First-principles data

1. LaSnSbO6 (P-31c): r2SCAN meta-GGA (remark: doubtful) m_h* (harmonic average over directions) 2.854 m₀
2. CdZn3O4 (P-4m2): r²SCAN-L m_h* (harmonic average over directions) 0.270 m₀